Calculated properties

Calculations on platinum substituting for silicon (Pt(Si)) in silicon(IV) sulfide [No. 14] (1 in 12) with rVV10 yield a computed widest gap near the Fermi level of 1.376 eV and a computed gap between filled and empty levels of 0.665 eV.

With HSE06 hybrid DFT, we obtain for AgInSe2 [R-3m] a computed widest gap near the Fermi level of 0.280 eV and a computed gap between filled and empty levels of 0.280 eV. When AgInSe2 (chalcopyrite, I-42d) is measured, the band gap is 1.24 eV.